Calculated properties

With HSE, we obtain for LiN$_2$HO$_6$ (C2/c, No. 15) a calculated E$_g$ of 5.20 eV.
With r²SCAN, we obtain for LiSrEuTeO$_6$ (Pc, No. 7) a distance between the nearest tellurium and oxygen atoms of 1.92 Å, a distance between the nearest lithium and oxygen atoms of 2.08 Å, a distance between the nearest europium and oxygen atoms of 2.33 Å and a distance between the nearest strontium and oxygen atoms of 2.48 Å.
With r²SCAN, we obtain for WRh$_5$Pt$_2$ (I4/mmm, No. 139) a number of 5d electrons per tungsten atom in filled states of 4.6, a DOS-weighted average of E − E$_F$ over occupied W 5d states of -3.72 eV, a number of 4d electrons per rhodium atom in filled states of 8.2, a DOS-weighted average of E − E$_F$ over occupied Rh 4d states of -3.15 eV, a number of 5d electrons per platinum atom in filled states of 8.9 and a DOS-weighted average of E − E$_F$ over occupied Pt 5d states of -3.53 eV.
Calculations on YZrNi$_8$B$_2$ (P6/mmm, No. 191) with r²SCAN yield a formation enthalpy of -0.45 eV atom⁻¹.